Computed values

We ran r²SCAN + SOC on inverse Heusler Mn₂CoSi and found that its spin-only magnetisation is 0.78 T.

When NbFeRu₂ in Fm3̄m is calculated with r²SCAN + SOC, the spin-only magnetisation is 0.96 T.

We ran r²SCAN + SOC on YPaV2O8 in I-4m2 and found that its spin-only magnetisation is 0.14 T.

When LiGdCl₄ in I4₁/a is calculated with r²SCAN + SOC, the spin-only magnetisation is 0.59 T.

We ran r²SCAN + SOC on Ru₂FeSi in Fm3̄m and found that its spin-only magnetisation is 0.94 T.

When SrFe₃Si₂ in P6₃/mmc is calculated with r²SCAN + SOC, the spin-only magnetisation is 0.71 T.

When MnCo₄In in F4̄3m is calculated with r²SCAN + SOC, the spin-only magnetisation is 1.59 T.

When Hf₂MnFe in Fm3̄m is calculated with r²SCAN + SOC, the spin-only magnetisation is 0.66 T.

When AgV4Te8 in F-43m is calculated with r²SCAN + SOC, the spin-only magnetisation is 0.24 T.

When CaRh₃C in Pm3̄m is calculated with r²SCAN + SOC, the spin-only magnetisation is 0.08 T.

When Hf₄Fe₇Si₆ in Im3̄m is calculated with r²SCAN + SOC, the spin-only magnetisation is 0.28 T.

We ran r²SCAN + SOC on Ba2CrH6 in Fm-3m and found that its spin-only magnetisation is 0.27 T.